Calculated properties

O3SrZr (Cmcm) was studied in GLLB-SC, where its calculated smallest direct gap equals 6.648 eV. MnMo7 (P4/mmm) (+1.6% biaxial strain in the (100) plane) was studied in PBEsol, where its net moment equals 0.19 μB per atom.